First-principles data

Ti₂RuCoSi₂ (Pmn2₁) was studied in HSEsol, where its computed bandgap equals 0.00 eV.
Within GGA-PBEsol, Sc₅PBiAs₃ (Imm2) is found to have a computed bandgap of 0.00 eV.